r2SCAN+U run on AgCuF₆Pd (P4₂nm, No. 102) finished: NN Cu–F separation = 1.90 angstrom, NN Pd–F separation = 2.02 angstrom, NN Ag–F separation = 2.15 angstrom
r2SCAN meta-GGA run on Ca₃Sn₃Zn₂ (Cmcm, No. 63) finished: NN Zn–Sn separation = 2.73 angstrom, NN Ca–Zn separation = 3.24 angstrom, NN Ca–Sn separation = 3.27 angstrom